According to PBEsol, SrPtAl2Si(100) surface (space group I4mm, #107) (6.3 Å film) has a surface energy γ of 1.24 J/m2.
According to EAM (force field), Ag6Al(001) surface (space group C2/m, #12) (6.3 Å film) has a surface energy γ of 1.11 J/m2.
According to PBEsol, Sr8RhAu2(010) surface (space group C2/m, #12) (9.6 Å film) has a surface energy γ of 0.41 J/m2.
At the r²SCAN level, the (101) surface of Co2PdNi2 (space group I4/mmm) (10.0 Å film) shows a surface energy γ of 2.21 J/m2.
According to r2SCAN+rVV10+SOC, the (001) surface of Sc2Te3 (space group Fddd) (18.2 Å film) (remark: doubtful: it includes the strain energy of another functional's geometry) has a surface energy γ of 0.50 J/m2.
At the LDA level, the (100) surface of InP (space group P42/mnm) (10.8 Å film) (remark: doubtful: it includes the strain energy of another functional's geometry) shows a surface energy γ of 0.55 J/m2. As measured, InP (F-43m) has a surface energy of 0.86 J/m² ((110) face, fracture surface energy).
According to SevenNet-l3i5 (machine-learned potential), η-TiNi3(0001) surface (space group P6_3/mmc, #194) (10.3 Å film) has a surface energy γ of 1.77 J/m2.
According to MEAM (force field), Cr3Fe(0001) surface (space group R-3m, #166) (4.8 Å film) has a surface energy γ of 2.28 J/m2.